First-principles data

crystal, symmetry, method, remark, "E_mix (ref. HfTi₃O₈ and ZrTi₃O₈, both Immm) [meV atom⁻¹]"
HfZrTi₆O₁₆, No. 47, TPSS, doubtful: the cell and its end members may not have kept one structure, 0.130